First-principles data

HSE06@PBE run on wurtzite MgTe (P63mc) finished: calculated smallest valence-to-conduction band gap at the same k-point = 3.285 eV; vs experiment: band gap 3.49 eV (β, wurtzite, direct)